Calculated properties

formula	system	functional	remark	result
Si32P4O74 model of phosphosilicate glass with one phosphorus atom per eight silicon atoms	reaction P-O + HBr → P-Br + H-O of one molecule with one P-O bond, product of attack on P bonded to 4 O at one representative 1.56 Å bond, leaving O bonded to 1 P and 1 Si, 127° bond angle at that O	r2SCAN+rVV10	the glass is a bond-switching model	Bader atomic charge Q of the attacked phosphorus centre 3.29 e; Bader effective charge of the departing O atom -1.49 e; partial charge (Bader) on the molecule's Br -0.35 e; net Bader charge on the transferring H 0.68 e
borophosphosilicate glass with three B and two P to 14 Si (modelled as Si28B6P4O75)	reaction P=O + HCl → P(Cl)-OH of one molecule with one P=O bond, at one 1.45 Å bond picked as typical, with the attacked P bonded to O at 1.45, O at 1.56, O at 1.56 and O at 1.58 Å, and the double bond's O to 1 P, with the molecule beside it, before it reacts	r2SCAN+rVV10	the glass is a bond-switching model	Bader atomic charge Q of the attacked phosphorus centre 3.77 e; Bader charge of the double-bond O -1.47 e; partial charge (Bader) on the molecule's Cl -0.36 e; net Bader charge on the transferring H 0.35 e